Within HSE06-D3(BJ)//r2SCAN+rVV10 with a ωB97M-V cluster correction, the etch step (*O)2Si(CH3)2 + HF(g) + H2O(g) → (*O)SiF(CH3)2 + *OH + H2O(g) (HF breaking the Si-O back bond, with H2O as the proton's relay) on amorphous SiO2 with a surface Si-CH3 density of 4.1 nm⁻² (central Si with r(Si–O) = 1.64, 1.65 Å and r(Si–C) = 1.84, 1.85 Å before reaction, scissile bond 1.65 Å, A_cell = 1.45 nm²) (remark: r2SCAN+rVV10 missed its lab check on barriers; a lower adsorbed state, with the proton already passed, may exist; may include the release of crowding strain; one patch of a glass that a learned potential made; one site of one small amorphous model) is found to have a ΔE‡ relative to the adsorbed reactants of 1.41 eV.
The etch step (*Si)2(*SiH)Si(NH2) + HF(g) → (*Si)2SiF(NH2) + *SiH2 (HF breaking the Si-Si dimer bond) on slab of Si(100)-(2×1) with one NH2 and one H bonded to every dimer, NH2 lining one side of the row and H the other (A_cell = 1.18 nm²) was studied in HSE06-D3(BJ)//r2SCAN+rVV10 (remark: r2SCAN+rVV10 missed its lab check on barriers; a higher saddle may lie on the way), where its ΔE‡ relative to the adsorbed reactants equals 1.92 eV, its barrier height relative to the separated reactants equals 1.18 eV and its Ea (reverse) equals 2.56 eV.